DFT results

Compound; Space group; Case; Method; Remark; Result
WVC2; P4/mmm; -; r²SCAN; -; density of states N(E) averaged over approximately E_F ± 0.4 eV 0.550 states/eV per atom
Al4Cu2Ir; Cmmm; substitutional Ag on the Cu site, 25% Ag-doped; HSE06; -; density of states N(E) averaged over approximately E_F ± 0.4 eV 0.191 states/eV per atom
AlGaTi; I41/amd; neutral Ti antisite on the Al site, simulation box of 24 atoms; HSE06; -; density of states N(E) averaged over approximately E_F ± 0.4 eV 0.380 states/eV per atom
La6Sc3PdIr11Sb9; C222; -; optB88-vdW; -; density of states N(E) averaged over approximately E_F ± 0.4 eV 0.651 states/eV per atom
IrNb3; Pm-3n; -; LDA; -; density of states N(E) averaged over approximately E_F ± 0.4 eV 0.790 states/eV per atom
Al8NiY2; P4/mmm; neutral missing Al atom (site 3 of 3), simulation box of 33 atoms; PBEsol; -; density of states N(E) averaged over approximately E_F ± 0.4 eV 0.318 states/eV per atom
RuSn2; I4/mcm; W substituting for Sn, 1 in 16; r²SCAN; -; density of states N(E) averaged over approximately E_F ± 0.4 eV 0.548 states/eV per atom
Pt5Ba2Si; I4mm; substitutional Ga on the Si site, site fraction 1/4; SOGGA; -; density of states N(E) averaged over approximately E_F ± 0.4 eV 0.393 states/eV per atom
Pd8Pt3Mg2; P-1; -; r²SCAN; -; density of states N(E) averaged over approximately E_F ± 0.4 eV 1.017 states/eV per atom
Zn3Sb2; P-1; Te substituting for Sb (site 2 of 2), 1 in 12; HSE06; -; density of states N(E) averaged over approximately E_F ± 0.4 eV 0.137 states/eV per atom
PtTiS4; P-3m1; -; SCAN; -; density of states N(E) averaged over approximately E_F ± 0.4 eV 0.183 states/eV per atom
BiZr6Sb; Pm-3; substitutional Ag on the Bi site, site fraction 1/4; r²SCAN; -; density of states N(E) averaged over approximately E_F ± 0.4 eV 1.191 states/eV per atom
TiNb2Si5Ge; C2; -; optB86b-vdW; -; density of states N(E) averaged over approximately E_F ± 0.4 eV 0.298 states/eV per atom
ZnPdLa2; P21/m; substitutional Mg on the Zn site, site fraction 1/8; HISS; -; density of states N(E) averaged over approximately E_F ± 0.4 eV 0.702 states/eV per atom
Mo5Nb4; P-3m1; neutral missing Mo atom (next to 8 Nb), simulation box of 36 atoms; r2SCAN+SOC; -; density of states N(E) averaged over approximately E_F ± 0.4 eV 0.602 states/eV per atom
RhCu2Se4; P2/m; substitutional P on the Se site (next to 2 Cu and 2 Rh), site fraction 1/16; PBEsol; -; density of states N(E) averaged over approximately E_F ± 0.4 eV 0.381 states/eV per atom
Hf5GaSb3; P63/mcm; Bi substituting for Sb, 1 in 12; optB88-vdW; -; density of states N(E) averaged over approximately E_F ± 0.4 eV 0.426 states/eV per atom
SnCuAu2; R3m; substitutional Zn on the Au site (11-fold site), 3.85% Zn-doped; PBEsol; doubtful; density of states N(E) averaged over approximately E_F ± 0.4 eV 0.294 states/eV per atom
Mg6Ba2Ge3; P31m; neutral missing Mg atom (10-fold site), simulation box of 33 atoms; PBEsol; -; density of states N(E) averaged over approximately E_F ± 0.4 eV 0.409 states/eV per atom
CoRh5Mg2B2; P4/mbm; substitutional Li on the Mg site, site fraction 1/8; PBEsol; -; "density of states N(E) averaged over approximately E_F ± 0.4 eV 0.572 states/eV per atom; spin polarisation of the electronic states near the Fermi level -32.47 %; cell spin magnetic moment 11 μ_B; maximum local spin moment 2.032 μ_B"
MgRh6Si4; P-6m2; -; mBEEF; -; density of states N(E) averaged over approximately E_F ± 0.4 eV 0.364 states/eV per atom
BaCaRh2Ge2; P4mm; neutral Rh vacancy, 24-atom cell; PBEsol; -; density of states N(E) averaged over approximately E_F ± 0.4 eV 0.602 states/eV per atom
NbMoWPt2Si6; Cm; -; LDA; -; density of states N(E) averaged over approximately E_F ± 0.4 eV 0.475 states/eV per atom
ordered Hf0.5Ti0.5NiSi; Pmn21; neutral missing Hf atom, simulation box of 24 atoms; r²SCAN; -; density of states N(E) averaged over approximately E_F ± 0.4 eV 0.622 states/eV per atom
AlZn7Ca2; P-4m2; substitutional Ta on the Ca site, site fraction 1/8; SCAN+rVV10; -; density of states N(E) averaged over approximately E_F ± 0.4 eV 0.397 states/eV per atom
Mo3TaS3Se5; P3m1; neutral Mo antisite on the Se site (site 2 of 5), simulation box of 36 atoms; GFN1-xTB (tight binding); doubtful: it relaxed to a cell whose proportions differ from the given one's by over 8%; density of states N(E) averaged over approximately E_F ± 0.4 eV 0.369 states/eV per atom
AlNi4Y2Ge3; P-4m2; -; N12; -; density of states N(E) averaged over approximately E_F ± 0.4 eV 0.611 states/eV per atom
Li5Tl2; R-3m; In substituting for Tl, 1 in 8; r2SCAN+rVV10; -; density of states N(E) averaged over approximately E_F ± 0.4 eV 0.334 states/eV per atom
Rh4TiMg3; P4/mmm; -; PBEsol; -; density of states N(E) averaged over approximately E_F ± 0.4 eV 0.408 states/eV per atom
WTa4Te10; Cm; neutral missing Ta atom (site 4 of 4), simulation box of 45 atoms; rev-vdW-DF2; -; density of states N(E) averaged over approximately E_F ± 0.4 eV 0.620 states/eV per atom
Cu5Mg; P6/mmm; neutral missing Cu atom (8-fold site), simulation box of 36 atoms; HSE12s; -; density of states N(E) averaged over approximately E_F ± 0.4 eV 0.267 states/eV per atom
Hf5Ge3; P63/mcm; substitutional Ag on the Hf site (8-fold site), site fraction 1/20; PBEsol; -; density of states N(E) averaged over approximately E_F ± 0.4 eV 0.534 states/eV per atom